Q: What does rev-vdW-DF2 give for the band of the torsion of OH bonded to Zr (one mode per cell) at the reacting site after the step Zr-O-H* + HfCl4 → Zr-O-HfCl3* + HCl (earlier: ZrCl4 binds at O-H and loses Cl as HCl, then H2O replaces the grafted group's Cl with OH, releasing HCl (three times)) on hydroxylated α-cristobalite SiO$_2$(101) (single silanols, 4.9 OH/nm²) (supercell cross-section 1.6 nm²) (remark: not checked against measurements; the product may have lower forms; less sure, as it couples to atoms that were held)?
A: The IR band intensity per simulation cell (electric field along the surface normal) is 4.8 km/mol.

Q: What does r2SCAN+rVV10 give for the band of the bend of SiH bonded to C and two Si (mixed with the C-Si stretch of SiH2 bonded to C and Si; skeletal bend at C bonded to four Si; the highest in wavenumber of 3 such; one mode per cell) at the reacting site after the step Si2H6(g) → Si2H5* + H* (at the two atoms of one dimer (bare Si and bare C)) on pristine Si(001)(2×1) (supercell cross-section 2.4 nm²) (remark: not checked against measurements; the product may have lower forms)?
A: The IR band intensity per simulation cell (electric field along the surface normal) is 2.2 km/mol.

Q: What does PBEsol give for the band of the wag of NH2 bonded to Hf and Si (one mode per cell) at the reacting site before the step N-Hf(NH2)(NMe2)2* + NH3 → N-Hf(NH2)2(NMe2)* + HNMe2 (earlier: Hf(NMe2)4 binds at N-H and loses NMe2 as HNMe2, then NH3 replaces the grafted group's NMe2 with NH2, releasing HNMe2) on β-Si$_3$N$_4$(0001) with 6.0 NH$_2$/nm² and 6.0 NH/nm² (supercell cross-section 1.5 nm²) (remark: not checked against measurements)?
A: The IR band intensity per simulation cell (electric field along the surface normal) is 23 km/mol.